{"formula": "Au3NbPd12", "sg": "P4/mmm", "xc": "r²SCAN", "occupation n_4d per Nb atom": 3.9, "occupied Nb 4d band centre relative to EF [eV]": -3.33, "occupation n_4d per Pd atom": 9.3, "occupied Pd 4d band centre relative to EF [eV]": -2.55, "occupation n_5d per Au atom": 9.7, "occupied Au 5d band centre relative to EF [eV]": -3.97}
{"formula": "AuBa6P3", "sg": "P21/m", "xc": "r2SCAN+rVV10", "occupation n_5p per Ba atom": 6.0, "mean energy of the filled barium 5p states measured from the valence band edge [eV]": -14.17, "occupation n_5d per Au atom": 9.9, "mean energy of the filled gold 5d states measured from the valence band edge [eV]": -4.50, "occupation n_3p per P atom": 4.9, "mean energy of the filled phosphorus 3p states measured from the valence band edge [eV]": -1.92}